- ZrSnS2Se2, sheet: HSE ionization energy 6.18 eV
- Ga$_{4}$PBiSb$_{2}$ [I$\bar{4}$]: LDA (remark: without LO-TO splitting) highest-frequency Γ mode without LO–TO splitting 333 cm^-1
- InSb$_{3}$Te$_{6}$ [R3m]: PBE+D3(BJ) lattice constant a 4.275 angstrom, cell length c 58.96 angstrom, theoretical density 6.649 g/cm3, average nearest-neighbour interatomic distance 3.009 angstrom
- Mo$_{2}$W$_{5}$C$_{7}$ [Cm], +3.6% uniaxial deformation along [001], cell otherwise fixed: r²SCAN density of electronic states g(E) within roughly 0.4 eV on either side of the Fermi level 0.165 states/eV per atom, elastic strain energy 30.18 meV atom⁻¹, uniaxial stress σ (positive in tension) 24.57 GPa
- AlInPAs [R3m], +3% (0001) biaxial strain: PET-OMat-S (machine-learned potential) (remark: without LO-TO splitting) highest-frequency Γ mode without LO–TO splitting 342 cm^-1
- MoW$_{3}$Se$_{8}$ [Imm2], +2% (010) biaxial strain: PBE+D3(BJ) average volume per atom 20.5 A^3/atom
- GaAlAsSb [R3m]: PET-OMat-S (machine-learned potential) (remark: without LO-TO splitting) highest-frequency Γ mode without LO–TO splitting 313 cm^-1
- NbMo2 [I4/mmm]: PET-OMAD-S (machine-learned potential) second-order elastic constant C$_{44}$ 64.39 GPa, VRH Poisson's ratio 0.342, longitudinal wave velocity of the polycrystalline aggregate 5.779 km/s, transverse acoustic velocity v$_{T}$ in polycrystalline form 2.834 km/s, elastic Debye temperature θ$_{D}$ 376.2 K